[PBEsol ΔSCF on r2SCAN+rVV10 geometries] Al2O3(0001) (α phase, clean surface), surface Al atom (bonded to 3 O, and to C of the adsorbate; 0.5 Å above the adsorbate-free surface's top heavy atom; one of 2 alike) beside reacted GaMe3 (split into CH3Ga (on O) and 2 × CH3 (on Al)), at a coverage of 0.73/nm² (remark: its lab check passed, but had no case like this; its calibration, in a metal, may not carry over; other products may be lower): core-level Al 2p3/2 binding energy (from the vacuum level of the adsorbate-free surface, calibrated to one measured line) = 77.55 eV